Computed values

regular Hf atom (as a self-trapping site) near the interface of amorphous HfO2 on amorphous SiO2, at a depth of 1.7 Å in amorphous HfO₂ from interface 1, 6-fold coordinated by O by HSE06 (remark: one site in one model; the glass itself may hold the carrier; this method missed its lab check) → transition level above valence band of amorphous HfO2 (0/-1) 5.11 eV, transition level below conduction band of amorphous HfO2 (0/-1) 0.44 eV, transition level above valence band of amorphous SiO2 (0/-1) 5.92 eV, transition level below conduction band of amorphous SiO2 (0/-1) 1.55 eV, transition level above valence band of amorphous HfO2 (-1/-2) 5.49 eV, transition level below conduction band of amorphous HfO2 (-1/-2) 0.06 eV
O vacancy near the amorphous HfO₂/amorphous Al₂O₃ interface, interface 2, depth 1.9 Å into a-Al₂O₃, CN(Al) = 3, CN(Hf) = 1 by HISS (remark: one site in one model; a metastable level in HSE06; not converged with the cell's size; the same calculation in HSE06 missed its lab check) → transition level above valence band of amorphous HfO2 (+1/0) 3.65 eV